{"compound": "SrSnS₂", "space_group": "#6", "method": "WC", "volume [Å³ per atom]": 25.7}